First-principles data

## Cd$_{2}$K$_{2}$Po$_{2}$S (C2/m, no. 12)
HSE results
theoretical electronic band gap: 1.53 eV

## Al$_{3}$As$_{2}$InP$_{2}$ (Pmm2, no. 25)
HSE results
theoretical smallest valence-to-conduction band gap at the same k-point: 2.067 eV